First-principles data

crystal; space group; system; theory; surface energy [J/m2]
(110) orthorhombic PtNiCu3 surface; Imm2; 8.4 Å film; EAM (force field); 1.98